Calculated properties

Q: What does r2SCAN + T-matrix give for Te-site F in cubic ZnTe (zinc telluride) in F-43m, #216 (charge +1, F relaxed off the site) (remark: not checked against measurements; the defect's scattering is probably a little low; a charged defect's resonance can depend on the cell's size)?
A: The lowest resonant phonon-scattering frequency, sharp or broad, from the scattering phase shifts is 2.4 THz.